Simulation summary

amorphous Si86B14 oxynitride with 19% N by r²SCAN with HSE06's shift (remark: a learned potential made the glass) -> computed Tauc gap 4.83 eV, refractive index at 633 nm 1.560
a-SiAlBOxNy (Si:Al:B = 70:18:12, O:N = 75:25) by r²SCAN with HSE06's shift (remark: a learned potential made the glass) -> computed Tauc gap 5.89 eV, refractive index at 633 nm 1.626
amorphous Ge29Si21In8Te42 by r²SCAN with HSE06's shift (remark: a learned potential made the glass; this method failed a lab check: Tauc gap, between like materials) -> computed Tauc gap 0.599 eV
amorphous Si70Al30 oxynitride with 35% N by r²SCAN with HSE06's shift (remark: a learned potential made the glass) -> computed Tauc gap 5.52 eV, refractive index at 633 nm 1.737
a-Zr₀.₅₇Nb₀.₃₄La₀.₀₉O₂.₁₂₅ by r²SCAN with HSE06's shift (remark: a learned potential made the glass) -> computed Tauc gap 4.30 eV, refractive index at 633 nm 2.223
amorphous Zr50La25Nb25 oxide by r²SCAN with HSE06's shift (remark: a learned potential made the glass) -> computed Tauc gap 4.61 eV, refractive index at 633 nm 2.144
a-SiOxNy (O:N = 22:78) by r²SCAN with HSE06's shift (remark: a learned potential made the glass) -> computed Tauc gap 4.70 eV, refractive index at 633 nm 1.918
a-Sb₂₈Se₅₈Si₁₄ by r²SCAN with HSE06's shift (remark: a learned potential made the glass; this method failed a lab check: Tauc gap, between like materials) -> computed Tauc gap 1.45 eV